First-principles data

r²SCAN gives Rb₂Pt₃Se₂S₂ (No. 42) (1/1 SL) an E_form of -0.8 eV atom⁻¹.
PET-MAD-S 1.6 (machine-learned potential) gives Zr₄Ta₂BiSb (No. 123) (1/1 SL) an E_form of -0.3 eV atom⁻¹.
HSE gives TaMo₃ (No. 225) an E_form of -0.1 eV atom⁻¹.
PET-OMat-S (machine-learned potential) predicts that Pb₂Mg₂Sn₂Te₃Se₃ (No. 7) (2/2 SL) has an E_form of -0.6 eV atom⁻¹.
r²SCAN predicts that Zn₂SiGeP₂Sb₂ (No. 1) (2/2 SL) has an E_form of -0.1 eV atom⁻¹.
r²SCAN predicts that MgTiIrZn (F-43m) has an E_form of -0.5 eV atom⁻¹.
optB88-vdW gives CdHgMg₄S₂Te₃Se (No. 8) (1/1 SL) (remark: doubtful: it includes the strain energy of another functional's geometry) an E_form of -0.9 eV atom⁻¹.
LDA predicts that InSnBi (No. 156) has an E_form of 0.1 eV atom⁻¹.
PET-OMat-S (machine-learned potential) predicts that CaCoAuSiGe (No. 115) (2/2 SL) has an E_form of -0.4 eV atom⁻¹.
r²SCAN predicts that MgCo₂In (No. 123) has an E_form of 0.2 eV atom⁻¹.
r²SCAN predicts that HfGa2 (P6/mmm) has an E_form of -0.4 eV atom⁻¹.
rSCAN predicts that LaAuO₃ (No. 40) (remark: doubtful: it includes the strain energy of another functional's geometry) has an E_form of -2.1 eV atom⁻¹.
MS2 gives BaLi₂O₂ (No. 141) (remark: doubtful: it includes the strain energy of another functional's geometry) an E_form of -2.1 eV atom⁻¹.
HSE gives Sr₂LiCuP₂ (No. 25) (1/1 SL) an E_form of -0.9 eV atom⁻¹.
Experimentally, ZnGeP2 (I-42d) has a formation enthalpy of -96.7 kJ/mol, or -0.251 eV/atom. MACE-MPA-0 (machine-learned potential) gives ZGP (ZnGeP₂) (No. 160) an E_form of -0.2 eV atom⁻¹.
BEEF-vdW predicts that Sn₃Pb₃S₂Te₄ (No. 6) has an E_form of -0.4 eV atom⁻¹.
RPA@r2SCAN predicts that Ni₂Zn₂Ge (No. 164) has an E_form of -0.2 eV atom⁻¹.
In the lab, GeS2 (phase not stated) shows a formation enthalpy of -125.4 kJ/mol, or -0.4332 eV/atom (298 K). MACE-MPA-0+D3(BJ) (machine-learned potential) predicts that germanium(IV) sulfide (GeS₂) (No. 14) (remark: doubtful: it relaxed to a cell whose proportions differ from the given one's by over 8%) has an E_form of -0.4 eV atom⁻¹.
rev-vdW-DF2 gives HfTiBr₃Cl₃ (No. 157) (1/1 SL) an E_form of -1.7 eV atom⁻¹.
LAK predicts that La₂TeSO₂ (No. 39) (2/2 SL) (remark: doubtful: it includes the strain energy of another functional's geometry) has an E_form of -2.8 eV atom⁻¹.
r²SCAN predicts that MgCo₂Zn₃Sn₂ (No. 156) has an E_form of 0.0 eV atom⁻¹.
SCAN predicts that strontium germanate (SrGeO₃) (No. 221) (remark: doubtful: it includes the strain energy of another functional's geometry) has an E_form of -2.5 eV atom⁻¹.
GGA-PBEsol predicts that YPd₂SiP (No. 107) has an E_form of -1.1 eV atom⁻¹.
RPA@r2SCAN predicts that Li₂TaNbO₄ (No. 187) (1/1 SL) has an E_form of -2.6 eV atom⁻¹.